PBEsol predicts that orthorhombic K3TaNb2O9 [#38] ((100) plane strained biaxially by +1.5%) has an effective mass of electrons of 0.50 m_e.

PBEsol gives monoclinic In4GaBN6 [#8] an effective mass of electrons of 0.09 m_e.

SCAN predicts that KBiHf2O6 [Pmm2] (-3% uniaxial strain along [010]) has an effective mass of electrons of 0.57 m_e.

r2SCAN gives Ba3SrTa2O9 [P-3m1] (+1.6% biaxial strain in the (11-20) plane) an effective mass of electrons of 0.68 m_e.

PBEsol gives monoclinic K4AgAuBiSb [#8] an effective mass of electrons of 0.34 m_e.

PW91 gives orthorhombic ordered Hf0.25Zr0.75O2 [#47] (lattice parameters set to HfTi3O8 values) (remark: doubtful) an effective mass of electrons of 0.69 m_e.

LDA gives trigonal ordered MoS0.5Se1.5 [#164] ((0001) plane strained biaxially by -1.5%) an effective mass of electrons of 0.51 m_e.

PBE gives monoclinic Hf2ZrTiO8 [#8] (uniaxial [001] strain of +3%, laterally clamped) an effective mass of electrons of 1.11 m_e.

SCAN predicts that rhombohedral K4ZnP2 [#166] (strained +4.5% in shear between [0001] and [1-100]) has an effective mass of electrons of 0.29 m_e.

PBE+D4 gives tetragonal LaLuAl2O6 [#121] (+2% equibiaxial strain in (001), other strain components zero) an effective mass of electrons of 0.69 m_e.

GLLB-SC gives tetragonal calcium titanium oxide perovskite (under uniaxial strain of -2% in the [110] direction) (remark: doubtful) an effective mass of electrons of 0.99 m_e.

r2SCAN gives tetragonal yttrium(III) oxide [#114] ((110) plane strained biaxially by +1.6%) an effective mass of electrons of 0.53 m_e.

PBEsol gives monoclinic LN [#12] (remark: doubtful) an effective mass of electrons of 1.53 m_e.

revPBE predicts that matlockite PbFCl (at a pressure of 6 GPa) has an effective mass of electrons of 0.39 m_e.

r2SCAN+rVV10 predicts that orthorhombic boron nitride [#42] (under uniaxial strain of -2.4% in the [100] direction) has an effective mass of electrons of 0.45 m_e.

PBEsol gives monoclinic ordered Hf0.5Zr0.5O2 [#7] ((001) plane strained biaxially by -0.8%) an effective mass of electrons of 1.68 m_e.